Simulation summary

Formula & Symmetry & Functional & Result \\
\hline
IrInO4 & I41md & GGA-PBEsol & stiffness matrix element C33 395.1 GPa; stiffness matrix element C44 76.61 GPa; ν_VRH 0.383; longitudinal wave velocity of the polycrystalline aggregate 5.657 km s⁻¹; aggregate shear-wave velocity VS 2.462 km s⁻¹; Debye temperature from elastic wave velocities 364.2 K \\
tetragonal Sc3CoZn2 & P4/mmm, No. 123 & GGA-PBEsol & stiffness matrix element C33 122.3 GPa; stiffness matrix element C44 61.81 GPa; largest single-site spin moment (m_max) 0.645 μ_B; ν_VRH 0.280; longitudinal wave velocity of the polycrystalline aggregate 5.452 km s⁻¹; aggregate shear-wave velocity VS 3.015 km s⁻¹ \\